hexagonal BN, [1-100], [0001] shear strain component = +4.5% by hybrid DFT (HSE06) -> computed band gap 5.51 eV; vs observed: unstrained BN (hexagonal, P63/mmc): band gap 6.4 eV (approximate)